* amorphous Al₂O₃ with 7.2 OH/nm², MoO2Cl2 adsorbed on a full inhibitor layer of (diethylamino)trimethylsilane (bound by SiMe3(NEt2) + H* → SiC3H9* + C4H11N; 2.7 per nm²), less one molecule per cell,, 1.11 nm² surface unit cell: optB88-vdW//r2SCAN+rVV10 (remark: not checked against measurements; one patch of a glass that a learned potential made; the slab has a lower form) molecular adsorption energy (negative if bound) -1.20 eV
* intermediate in the aqueous cleavage of the Si-N bond of Si(NH2)2F-NHSiH3 (a cluster model of silicon nitride) by F⁻, no further explicit waters, etchant at 1 mol/L, associative path; at this point: adduct: ωB97M-V/SMD//B3LYP-D4 Si-N Wiberg bond order (bond to the leaving group) 0.69, intrinsic atomic orbital charge on the central Si 1.82 e, intrinsic atomic orbital charge on the leaving N -1.20 e